Calculated properties

Calculations on Te on the Cu site (site 2 of 2) in kesterite-type Cu2ZnGeS4 (1 out of 8) with HLE16 yield a total magnetization of the cell of 1 Bohr magnetons and a maximum atom-resolved spin moment of 0.328 Bohr magnetons.
Calculations on the neutral P vacancy (site 1 of 4) in As4 Ga1 In7 P4 (No. 160) (48-atom host supercell) with hybrid DFT (HSE06) (remark: doubtful) yield a total magnetization of the cell of 1 Bohr magnetons.
Calculations on a neutral Ge interstitial in ordered Ge0.875Si0.125 (No. 6) (64-atom host supercell) with DFT (r2SCAN) (remark: doubtful: the moment doesn't fit the electron count, so bands are partly filled on this k-mesh) yield a total magnetization of the cell of 0.608 Bohr magnetons and a maximum atom-resolved spin moment of 0.115 Bohr magnetons.
Calculations on Li substituting for Si in 2H-SiC (P63mc) (1 in 36) with DFT-PBEsol (remark: doubtful: the moment doesn't fit the electron count, so bands are partly filled on this k-mesh) yield a total magnetization of the cell of 1.222 Bohr magnetons and a maximum atom-resolved spin moment of 0.270 Bohr magnetons.
Calculations on neutral Zn on the Ti site in F6 Ti1 Zn1 (No. 225) (32-atom host supercell) with TASK yield a total magnetization of the cell of 2 Bohr magnetons and a maximum atom-resolved spin moment of 0.279 Bohr magnetons.
Calculations on the neutral Ca vacancy in Ca1 F1 Mg1 O4 P1 (No. 15) (32-atom host supercell) with rVV10 yield a total magnetization of the cell of 2 Bohr magnetons and a maximum atom-resolved spin moment of 0.266 Bohr magnetons.
With DFT-PBEsol, we obtain for the neutral Cd vacancy (site 6 of 6) in Cd6 S1 Se1 Te4 (No. 156) (36-atom host supercell) (remark: doubtful: the moment doesn't fit the electron count, so bands are partly filled on this k-mesh) a total magnetization of the cell of 0.860 Bohr magnetons and a maximum atom-resolved spin moment of 0.099 Bohr magnetons.
With DFT (r2SCAN), we obtain for Ba substituting for La in La2NiO4 (Cmce) (12.5% Ba) a total magnetization of the cell of 7 Bohr magnetons and a maximum atom-resolved spin moment of 1.503 Bohr magnetons.
With DFT (r2SCAN), we obtain for Si on the P site in Na3 P2 Sb1 Sr3 (No. 157) (1 out of 6) a total magnetization of the cell of 0.998 Bohr magnetons and a maximum atom-resolved spin moment of 0.178 Bohr magnetons.
With DFT-PBEsol, we obtain for Ni on the Si site in Lu2 O5 Si1 (No. 14) (1 out of 4) a total magnetization of the cell of 2 Bohr magnetons and a maximum atom-resolved spin moment of 1.053 Bohr magnetons.
With WC, we obtain for a neutral Li interstitial in Cl1 Cr1 O3 Rb1 (No. 14) (24-atom host supercell) a total magnetization of the cell of 1 Bohr magnetons and a maximum atom-resolved spin moment of 0.409 Bohr magnetons.
Calculations on Sn substituting for As in RbK2Cu3As2 (R-3m) (1 in 8) with DFT (r2SCAN) yield a total magnetization of the cell of 0.998 Bohr magnetons and a maximum atom-resolved spin moment of 0.156 Bohr magnetons.